HSE06 ΔSCF on r²SCAN+rVV10 geometries gives a Cl atom (bonded to Cl) of intact adsorbed Cl2 on bare GaAs(110) (coverage 0.74 per nm²) (remark: its lab check passed, but had no case like this; at best metastable, as a reacted form is lower; less sure, as electrons probably drifted into a level that the hole pulls down) a core-level Cl 2p3/2 binding energy (from the vacuum level of the adsorbate-free surface, calibrated to one measured line) of 201.54 eV.
PBEsol ΔSCF on r²SCAN+rVV10 geometries predicts that a Cl atom (in Cl3Hf; bonded to Hf; Cl-Hf 2.38 Å; one of 2 alike) of the adsorbed product of the step S-H* + HfCl4 → S-HfCl3* + HCl on Ge(100)-2×1 surface saturated with H–Ge–Ge–SH dimers, all oriented the same way within a row (at a coverage of 0.78/nm²) (remark: its lab check passed, but had no case like this; the product may have lower forms) has a core-level Cl 2p3/2 binding energy (from the vacuum level of the adsorbate-free surface, calibrated to one measured line) of 203.58 eV.
r²SCAN ΔSCF on r²SCAN+rVV10 geometries gives a Cl atom (bonded to Zr of the surface) of intact adsorbed Si2Cl6 on hydroxylated (-111) surface of monoclinic ZrO2 with 4.5 bridging OH groups per nm² (at a coverage of 0.75/nm²) (remark: its lab check passed, but had no case like this; partly dissociated, with a bond stretched by over 18%; a bond of the surface opens) a core-level Cl 2p3/2 binding energy (from the vacuum level of the adsorbate-free surface, calibrated to one measured line) of 203.15 eV.
PBEsol ΔSCF on r²SCAN+rVV10 geometries gives a Cl atom (in Cl3Si; bonded to Si, and to Al of the surface; Cl-Si 2.24 Å, Cl-surface Al 2.34 Å) of the adsorbed product of the step Si2Cl6 → SiCl3* + SiCl3* (SiCl3 = trichlorosilyl) on bare AlN(10-10) surface (at a coverage of 1.08/nm²) (remark: its lab check passed, but had no case like this; the product may have lower forms) a core-level Cl 2p3/2 binding energy (from the vacuum level of the adsorbate-free surface, calibrated to one measured line) of 204.76 eV.
RPBE ΔSCF on r²SCAN+rVV10 geometries gives a Cl atom (in ClHSi; bonded to Si) of reacted SiH3Cl (split into ClH2Si (on Co) and H (on Co)) on clean Co(0001) surface (at a coverage of 1.19/nm²) (remark: its lab check passed, but had no case like this; other products may be lower) a core-level Cl 2p3/2 binding energy (from the Fermi level, calibrated to one measured line) of 199.42 eV.
PBEsol ΔSCF on r²SCAN+rVV10 geometries predicts that a Cl atom (bonded to Mo) of intact adsorbed MoCl5 on clean Ta(110) surface (at a coverage of 0.81/nm²) (remark: its lab check passed, but had no case like this; at best metastable, as a reacted form is lower; a charge-transfer final state, so the main line may lie higher) has a core-level Cl 2p3/2 binding energy (from the Fermi level, calibrated to one measured line) of 197.49 eV.
r²SCAN ΔSCF on r²SCAN+rVV10 geometries predicts that a Cl atom (bonded to Si, and to Si of the surface) of intact adsorbed SiH2Cl2 on bare β-Si3N4(10-10) (coverage 0.76 per nm²) (remark: its lab check passed, but had no case like this; at best metastable, as a reacted form is lower) has a core-level Cl 2p3/2 binding energy (from the vacuum level of the adsorbate-free surface, calibrated to one measured line) of 206.81 eV.
PBEsol ΔSCF on r²SCAN+rVV10 geometries predicts that a Cl atom (bonded to P, and to Hf of the surface; one of 2 alike) of intact adsorbed PCl3 on HfO2(-111) (monoclinic, hydroxylated, 2.3 terminal OH nm⁻² + 2.3 bridging OH nm⁻²) (at a coverage of 0.76/nm²) (remark: its lab check passed, but had no case like this; at best metastable, as a reacted form is lower) has a core-level Cl 2p3/2 binding energy (from the vacuum level of the adsorbate-free surface, calibrated to one measured line) of 205.44 eV.
RPBE ΔSCF on r²SCAN+rVV10 geometries gives a Cl atom (in Cl4Ta; bonded to Ta) of the adsorbed product of the step TaCl5 → TaCl4* + Cl* on clean Rh(111) surface (at a coverage of 1.01/nm²) (remark: its lab check passed, but had no case like this; the product may have lower forms) a core-level Cl 2p3/2 binding energy (from the Fermi level, calibrated to one measured line) of 198.41 eV.
r²SCAN ΔSCF on r²SCAN+rVV10 geometries gives a Cl atom (in Cl4HMo; bonded to Mo; 2.3 Å above the adsorbate-free surface's top heavy atom; one of 3 alike) of reacted MoOCl4 (split into Cl4Mo (on H) and O (on Si)) on Si(100)-(2×1) with the dangling bond of every dimer atom saturated by one H (at a coverage of 0.85/nm²) (remark: its lab check passed, but had no case like this; other products may be lower) a core-level Cl 2p3/2 binding energy (from the vacuum level of the adsorbate-free surface, calibrated to one measured line) of 203.77 eV.
PBEsol ΔSCF on r²SCAN+rVV10 geometries predicts that a Cl atom (bonded to Mo, and to 2 Zn of the surface) of intact adsorbed MoO2Cl2 on ZnO(10-10) (wurtzite), fluorinated, 11.9 F per square nanometre (at a coverage of 0.75/nm²) (remark: its lab check passed, but had no case like this; the surface is metastable, as it has a lower form; partly dissociated, with a bond stretched by over 18%; at best metastable, as a reacted form is lower; a bond of the surface opens) has a core-level Cl 2p3/2 binding energy (from the vacuum level of the adsorbate-free surface, calibrated to one measured line) of 205.05 eV.
r²SCAN ΔSCF on r²SCAN+rVV10 geometries gives a Cl atom (bonded to Nb, and to Ir of the surface; one of 4 alike) of intact adsorbed NbCl5 on clean Ir(111) surface (at a coverage of 0.98/nm²) (remark: its lab check passed, but had no case like this) a core-level Cl 2p3/2 binding energy (from the Fermi level, calibrated to one measured line) of 198.10 eV.
r²SCAN ΔSCF on HSE06 geometries gives an added Cl atom (bonded to 2 Zn at 2.22 to 2.33 Å and 1 In at 2.61 Å; 0.7 Å into the amorphous InGaZnO4 from the interface) at an O vacancy with added 2 Cl (charge 0; 1.9 Å into the amorphous InGaZnO4 from the interface) in a stack of bilayer model 2 of a-SiO2 on top of a-InGaZnO4 (remark: atoms' shifts narrowly missed their lab check; one small model of the interface; includes a wider rearrangement of the stack) a core-level Cl 2p3/2 binding energy (from the valence band maximum of amorphous InGaZnO4, calibrated to one measured line) of 198.32 eV.
RPBE ΔSCF on r²SCAN+rVV10 geometries predicts that a Cl atom (bonded to 3 W of the surface) of the adsorbed product of the step HfCl4 → HfCl3* + Cl* on (110) surface of tungsten with a 2×1 superstructure of oxygen in threefold hollows at half-monolayer coverage (at a coverage of 0.88/nm²) (remark: its lab check passed, but had no case like this; the product may have lower forms) has a core-level Cl 2p3/2 binding energy (from the Fermi level, calibrated to one measured line) of 199.25 eV.
r²SCAN ΔSCF on r²SCAN+rVV10 geometries gives a Cl atom (in BCl2; bonded to B) of reacted BCl3 (split into BCl2 (on Ga and O) and Cl (on Ga)) on adsorbate-free β-Ga2O3(010) (at a coverage of 0.73/nm²) (remark: its lab check passed, but had no case like this; the surface is metastable, as it has a lower form; other products may be lower) a core-level Cl 2p3/2 binding energy (from the vacuum level of the adsorbate-free surface, calibrated to one measured line) of 205.29 eV.
PBEsol ΔSCF on r²SCAN+rVV10 geometries gives a surface Cl atom (bonded to Mo of the adsorbate; 0.8 Å below the adsorbate-free surface's top heavy atom) beside reacted MoO2Cl2 (turned into Cl3MoO2 (with Cl from the slab, on Si)) on Si0.5Ge0.5(100)-(2×1), with one Cl on each dimer atom (coverage 0.82 per nm²) (remark: its lab check passed, but had no case like this; one random arrangement of the alloy; other products may be lower; less sure, as electrons probably drifted into a level that the hole pulls down) a core-level Cl 2p3/2 binding energy (from the vacuum level of the adsorbate-free surface, calibrated to one measured line) of 204.02 eV.
PBEsol ΔSCF on r²SCAN+rVV10 geometries gives a Cl atom (bonded to 4 Cu of the surface) of adsorbed atomic Cl on clean Cu(100) surface (at a coverage of 0.99/nm²) a core-level Cl 2p3/2 binding energy (from the Fermi level, calibrated to one measured line) of 198.75 eV.